Calculated properties

a polycrystalline C54 TiSi2 interconnect line with no liner, trench twice as deep as wide, 295 K, diffuse walls, grains as long as the conductor is wide | r2SCAN + a Boltzmann-Landauer line model (remark: not checked against measurements; some of the line model's inputs missed their lab checks; the comparison may favor copper) | R_line/R_Cu (1 nm liner) in a 10 nm wide trench: 3.22 | R_line/R_Cu (1 nm liner) in a 20 nm wide trench: 4.28 | R_line/R_Cu (1 nm liner) in a 50 nm wide trench: 5.33